crystal & system & functional & remark & mean H-Si ICOHP (added H bonded to 1 Si) [eV] & mean H-Si bond order ICOBI (added H bonded to 1 Si) \\
\hline
Si(111), each top Si atom capped by one H, after adsorption of 3.5 HCl nm⁻² & surface unit cell of 1.15 nm² & r2SCAN+rVV10 & a rebuilt layer, which a real surface needn't reach; from a provisional projection & -6.06 & 0.94 \\